## Ga₇PSb₆ (I4̄m2, no. 119)
MACE-MPA-0 (machine-learned potential) results
remark: without LO-TO splitting
ω_max(Γ): 300 1/cm